Computed values

When the ligand transfer O* + PF5 → O-PF4* + F*, which hands F to a top Si atom (originally bonded to 4 O) on amorphous SiO2 with 1.4 free OH per nm² (1.45 nm² cell) is calculated with ωB97M-V//r²SCAN+rVV10 (remark: not checked against measurements; one patch of a glass that a learned potential made; the site is in a strained three-membered ring; the surface is metastable, as it has a lower form), the E_a from the adsorbed state is 0.41 eV, the TS energy relative to separated reactants is -0.17 eV and the overall energy barrier (largest energy rise from any state to any later state) is 0.41 eV.